DFT results

compound, case, method, remark, Morse-corrected vibrational frequency [cm-1]
α-cristobalite SiO2(101) with 4.9 single silanols per nm², "band of the O-H stretch of hydrogen-bonded OH bonded to Si (the higher in wavenumber of 2 such; one mode per cell) at the reacting site after the step Ge-O-H* + Hf(NMe2)4 → Ge-O-Hf(NMe2)3* + HNMe2 (earlier: GeCl4 binds at O-H and loses Cl as HCl, then H2O replaces the grafted group's Cl with OH, releasing HCl (three times)), 1.6 nm² cell", r2SCAN+rVV10, such values missed their lab check in r2SCAN+rVV10; the product may have lower forms; rough for a hydrogen-bonded group, 3264
(0001)-oriented β-Si₃N₄ with 6.0 NH₂ and 6.0 NH surface species per nm², "band of the less bonded N-H stretch of hydrogen-bonded NH2 bonded to Hf and Si (one mode per cell) at the reacting site before the step N-HfCl2(NH2)* + NH3 → N-HfCl(NH2)2* + HCl (earlier: HfCl4 binds at N-H and loses Cl as HCl, then NH3 replaces the grafted group's Cl with NH2, releasing HCl), in-plane cell area of 1.5 nm²", r2SCAN+rVV10, such values missed their lab check in r2SCAN+rVV10; rough for a hydrogen-bonded group, 3354